First-principles data

With r²SCAN, we obtain for the interstitial N$_2$ molecule in InGaZnO$_4$ (amorphous, 270 K/ps cooling) (at a site beside a void where it rests at charge 0 as an N2 molecule, with N bonded to In at 2.62 Å, and N bonded to no metal, Fermi level at the conduction band minimum, against N2 gas) (remark: a learned potential made the glass; not checked against measurements; without dispersion; one site in one model) a formation energy (charge 0) of 0.36 eV.

Calculations on a single gas-phase pair of neutral Mg and Nb atoms (lowest electronic state found, spin-unrestricted) with scalar-relativistic r2SCAN yield an expectation value of S² (0.2 Å apart) of 3.75, an expectation value of S² (0.25 Å apart) of 0.75, an expectation value of S² (0.3 Å apart) of 0.75, an expectation value of S² (0.35 Å apart) of 0.75, an expectation value of S² (0.4 Å apart) of 0.75 and an expectation value of S² (0.45 Å apart) of 3.76.

Calculations on the gas-phase ion-pair formation e⁻ + Te(OH)(OiPr) → Te(OiPr)⁺ + OH⁻ + e⁻ with ωB97M-V//ωB97X-D3(BJ) (remark: not checked against measurements) yield a thermochemical threshold energy at 0 K of 9.19 eV.

Calculations on the third transition state in the aqueous cleavage of the In-As bond of In(OH)2(H2O)-AsH2 (a cluster model of InAs) by water (helped by NH3) (3 further explicit waters, etchant at 1 mol/L, a path on which the metal first binds the new group; at this point: In-N breaks) with ωB97M-V/SMD//B3LYP-D4 yield a In-As Wiberg bond order (bond to the leaving group) of 0.48, an intrinsic atomic orbital charge on the central In of 1.43 e and an intrinsic atomic orbital charge on the leaving As of 0.29 e.

Calculations on molybdenum at an interstitial site in wurtzite GaN (P6$_3$mc) with DD-RSH-CAM (remark: a lower state may be missing; a charge may not be stable; a further charge may be stable; this method missed its lab check) yield a highest stable charge of 5 e.

Calculations on 4H hexagonal BaTiO3 (stress-free) with r2SCAN+rVV10 (remark: not checked against measurements; the 4H hexagonal cell's phonons weren't tested) yield an energy relative to the perovskite phase of 182.6 meV per formula unit.

With r2SCAN+rVV10, we obtain for a C atom (bonded to H, O and 2 C) of intact adsorbed iPrOH on non-crystalline HfO$_2$ carrying 6.7 OH per nm² of surface (coverage 0.84 per nm²) (remark: one small patch, and a learned potential made the glass) a bond length C-H of 1.10 Å, a bond length C-O of 1.45 Å, a bond length C-C of 1.51 Å and a height above the adsorbate-free surface's top heavy atom of -1.1 Å.

With transition-state theory on rev-vdW-DF2//r2SCAN+rVV10, we obtain for MoO2Br2 adsorbed on a full inhibitor layer of bis(dimethylamino)dimethylsilane (bound by SiMe2(NMe2)2 + H* → SiC4H12N* + C2H7N; 1.8 per nm²) on non-crystalline Al$_2$O$_3$ with 7.2 surface OH groups per square nanometer (1.11 nm² cell, gas at 10 Pa) (remark: not checked against measurements; one patch of a glass that a learned potential made; the slab has a lower form; with estimated vibrations) a log10 of the equilibrium fractional coverage by the intact molecule, ignoring reactions (400 °C) of -6.3.

With optB88-vdW//rev-vdW-DF2, we obtain for N(CH$_3$)$_2$* ⟶ CH$_3$NCH$_2$* + H* at the Si-terminated (011) facet of RhSi (MnP structure type, lattice constants b < a < c) (remark: not checked against measurements) a reaction energy (each species adsorbed separately) of 0.55 eV.

Calculations on interstitial O near the interface of amorphous Al2O3 on amorphous InGa3Zn2O8 (1.2 Å into the amorphous Al2O3 from interface 2, bonded to 1 Ga + 1 O + 1 Zn at charge +2, bonded to 2 Al + 1 Zn at charge -2) with HSE06 (remark: one site in one model) yield a net spin moment (charge state -2) of 0.00 μB, a length of the O atom's shortest bond, to Al (charge state -2) of 1.742 Å and an intrinsic atomic orbital (IAO) charge of the O atom (charge state -2) of -1.00 e.

Calculations on a full inhibitor layer of butyltrihydroxysilane (bound by Si(nBu)(OH)3 + NH2* → SiC4H11O3* + NH3) on a-Si$_3$N$_4$ surface bearing 4.3 NH$_2$ groups and 4.3 NH groups per nm² (1.16 nm² cell, 3.4 molecules per nm²) with rev-vdW-DF2//r2SCAN+rVV10 (remark: r2SCAN+rVV10 missed its lab check on layers' densities and losses; one patch of a glass that a learned potential made; the slab has a lower form) yield a mean reaction energy per molecule of -1.42 eV and a reaction energy of putting back the most weakly held molecule of -1.49 eV.

Calculations on interstitial C in PdSi (Pnma) with LAK + defect scattering theory (remark: not checked against measurements) yield a residual resistivity in the dilute limit (averaged over directions) of 29.6 μΩ cm per at.%.

Calculations on Heusler Ni$_2$HfAl with RPBE + Boltzmann transport with electron-phonon scattering (remark: the same calculation in r2SCAN missed its lab check on Hall coefficients for a constant mean free path; may not be converged) yield an ordinary weak-field Hall coefficient at 295 K (negative if electron-like) of -0.202 ×10⁻¹⁰ m³/C and a phonon-limited Hall mobility at 295 K of 0.56 cm²/(V s).

With ωB97M-V//r2SCAN+rVV10, we obtain for F adsorbed on Si(111):Cl, one Cl per top Si atom (coverage 0.87 per nm²) (remark: not checked against measurements; a bond of the surface opens) an adsorption energy (negative if bound) of -2.73 eV and an adsorption energy (against half a free F2 molecule) of -1.91 eV.

With r2SCAN+rVV10, we obtain for tin-alloyed rutile TiO$_2$ containing 3 Sn in place of Ti per 8 formula units (one quasi-random cell, stress-free, space group Imm2, the ideal rutile cell's axes a ≤ b) (remark: not checked against measurements; functionals give different space groups; the cell is polar, so this may be a frozen ferroelectric's response; undoped rutile TiO2 comes out much too soft; includes local shifts around the defects) an ionic polarization from formal charges of 9.2 μC/cm².

Calculations on the gas-phase reaction Ge(NH2)(NMe2)3 → Ge(NMe2)3 + NH2 with a collision-limit estimate on ωB97M(2)//PBE0-D3(BJ) (remark: not checked against measurements) yield a log10 of an upper bound on the high-pressure rate constant in s⁻¹ (200 °C) of -21.6, a log10 of an upper bound on the high-pressure rate constant in s⁻¹ (300 °C) of -14.5 and a log10 of an upper bound on the high-pressure rate constant in s⁻¹ (400 °C) of -9.6.

With CCSD(T)//ωB97X-D3(BJ), we obtain for gaseous ScH(OMe)2 (name: hydridodimethoxoscandium) (remark: not checked against measurements) a vertical ionization energy of 9.34 eV, an adiabatic ionization energy of 8.69 eV, a vertical electron affinity of 0.12 eV, an adiabatic electron affinity of 0.38 eV and an anion vertical detachment energy of 0.58 eV.

With r2SCAN-D4//ωB97X-D3(BJ), we obtain for the gas-phase dissociative electron attachment e⁻ + SiMeCl3 → SiMeCl2⁻ + Cl (remark: not checked against measurements) a thermochemical threshold energy at 0 K of 2.71 eV.

With ωB97M-V//ωB97X-D3(BJ), we obtain for the gas-phase dissociation Si(NMe2)3 → Si(NMe2)2 + NMe2 (remark: not checked against measurements) a bond dissociation energy at 0 K of 1.88 eV.

Calculations on SrGa$_2$ (P6/mmm) (r2SCAN structure) with r²SCAN yield a mean Fermi velocity of 6.55 ×10⁵ m/s.

With dielectric-dependent range-separated hybrid r2SCAN, we obtain for atomic gold adsorbed on a freestanding buckled honeycomb monolayer of antimony a most stable charge with Fermi level in mid gap of 0.00 e, a highest stable charge of 1 e and a lowest stable charge of -1 e.

Calculations on the reaction O-H* + InMe2(dmp) → O-InMe(dmp)* + CH4 (first ligand exchange; dmp = 3-dimethylaminopropyl) on hydroxylated β-Ga2O3(010), with 5.8 terminal OH and 5.8 bridging OH per nm² (1.37 nm² cell) with r2SCAN+rVV10 (remark: this method missed its lab check on barriers; a higher saddle may lie on the way; a lower path may exist; other bonds change too) yield a reverse barrier (from the adsorbed products) of 1.73 eV.

Calculations on gas-phase elimination of atomic oxygen from WOI$_2$⁺ yielding WI$_2$⁺ with ωB97M-V//ωB97X-D3(BJ) (remark: not checked against measurements) yield a dissociation energy at 0 K of 6.98 eV.

With LAK on r2SCAN geometries, we obtain for InAs (F-43m) with Bi on 3.12% of the As sites (5.6×10²⁰ cm⁻³) (periodic array of neutral dopants, at the undoped r2SCAN+rVV10 lattice, no spin-orbit coupling) (remark: not checked against measurements) a number of free carriers per dopant in the host's bands of 0.00.